Calculated properties

| Compound | Symmetry | Method | Result |
|---|---|---|---|
| NaCu4Sb2 | R-3m, no. 166 | r2SCAN | net spin moment 0.00 μB per atom |
| Sr2IrN3 | Immm | r2SCAN, from the Fermi surface | average plasma frequency 3.44 eV |
| Ta2Se | P4/nmm, no. 129 | r2SCAN | calculated density 12.50 g/cc; cohesive energy 6.67 eV atom⁻¹; total density of states (TDOS) at E_F 0.679 per eV per atom |
| NaSi2BO6 | P43, no. 78 | PBEsol | ε_∞ 2.55; lowest optical phonon frequency ω_opt(Γ) 66 cm⁻¹; maximum phonon frequency ω_max at Γ (with NAC) 1199 cm⁻¹; wavenumber span over which the real part of the dielectric function ε_1 is negative, within 770 to 1250 cm⁻¹ 141 cm⁻¹ |
| SrGeI4 | P21/m, no. 11 | DD-r2SCANH with spin-orbit coupling | theoretical electronic band gap 3.47 eV |
| BaHfTeSe2 | Pnma | derived from perturbation theory for the dielectric response (r2SCAN) | refractive index for light polarised along the slowest principal axis 3.36; maximum principal value of the hafnium Born effective charge tensor 7.92 e |
| HgTi2Si2N5 | P-3m1, no. 164 | r2SCAN+rVV10 | net spin moment 0.00 μB per atom |
| monoclinic CaGe2O5 | - | r2SCAN | theoretical electronic band gap 3.47 eV |